First-principles data

Formula	Symmetry	System	Functional	Remark	Result
NbInGa	No. 63	-	HSE06	-	mean density of states in a window of roughly ±0.2 eV centred on EF 0.276 states/eV per atom
Sr3GeO	No. 221	constrained to the Ca3GeO lattice	HSE06	-	mean density of states in a window of roughly ±0.2 eV centred on EF 0.017 states/eV per atom
Mo2Ru2CN	No. 44	-	mBEEF	-	mean density of states in a window of roughly ±0.2 eV centred on EF 0.650 states/eV per atom
Ti2Ta2Ru	I4/mmm	on the lattice of Ti2Mo2Ru	LDA	-	mean density of states in a window of roughly ±0.2 eV centred on EF 1.042 states/eV per atom
CaAg2Ge2	No. 139	uniaxially strained by +1% along [110]	OFR2	-	mean density of states in a window of roughly ±0.2 eV centred on EF 0.290 states/eV per atom; E(ε) − E(0) 0.332 meV/atom; tension-positive uniaxial stress 0.579 GPa
TiZr	I4/mmm	-	HSE06	-	mean density of states in a window of roughly ±0.2 eV centred on EF 1.173 states/eV per atom
Hf2OSe	No. 194	-	HSE12s+SOC	-	mean density of states in a window of roughly ±0.2 eV centred on EF 0.208 states/eV per atom
KSe8	No. 119	-	rev-vdW-DF2	doubtful: it relaxed to a cell whose proportions differ from the given one's by over 8%	mean density of states in a window of roughly ±0.2 eV centred on EF 0.392 states/eV per atom
Nb2Os	No. 164	-	r2SCAN+SOC	-	mean density of states in a window of roughly ±0.2 eV centred on EF 0.392 states/eV per atom
Ta2CrRu	P4/mmm	-	BEEF-vdW	-	mean density of states in a window of roughly ±0.2 eV centred on EF 0.387 states/eV per atom; mean Fermi speed 3.534 10⁵ m/s
ZrNiSi4	No. 166	-	HSE06	doubtful: the average over energy may be far from the value at the Fermi level itself, and can even change the other way	mean density of states in a window of roughly ±0.2 eV centred on EF 0.213 states/eV per atom
WVS3Te	P3m1	-	rVV10	-	mean density of states in a window of roughly ±0.2 eV centred on EF 0.389 states/eV per atom; spin polarisation in the vicinity of the Fermi level -64.80 %; polycrystalline shear modulus in the Voigt-Reuss-Hill approximation 30.47 GPa; E_VRH 76.68 GPa; single-crystal elastic constant C11 172.5 GPa; single-crystal elastic constant C12 40.67 GPa